DFT results

Calculations on Cu1 Mo1 O4 (P2₁/c, no. 14) (metal: Li) with r2SCAN+U yield a reduction potential vs. Li of 3.21 V and a first-step Li uptake capacity of 180 mAh/g.